Simulation summary

compound & space group & case & method & volume [Å³/atom] \\
\hline
WMo2N3 & P63/mmc & -2.4% biaxial strain in the (0001) plane & GGA-PBEsol & 9.5 \\